Calculated properties

1. orthorhombic Ta5VSe4 (Cmmm): r2SCAN+rVV10 V–neighbour distance averaged over the 10 closest atoms 2.792 Å